Calculated properties

We ran LDA on substitutional titanium on the scandium site (site 2 of 2) in YSc2GaN4 [Pm] (1 out of 8) and found that its calculated width of the largest electronic gap close to E_F is 1.425 eV and its calculated ε(lowest unoccupied) − ε(highest occupied) is 0.000 eV.
We ran HSE06 on a neutral potassium vacancy defect in KSO4 [P-1] (24-site supercell) and found that its calculated width of the largest electronic gap close to E_F is 4.097 eV, its calculated ε(lowest unoccupied) − ε(highest occupied) is 1.953 eV, its net spin magnetization integrated over the cell is 1 μ_B and its maximum spin magnetic moment on a single atom is 0.444 μ_B.